formula & space group & method & remark & energy of mixing from LaYO3 and ScYO3 in the C2/m structure [meV/atom] \\
\hline
LaScY2O6 & Cm & optB88-vdW & doubtful: the cell and its end members may not have kept one structure & 30.60 \\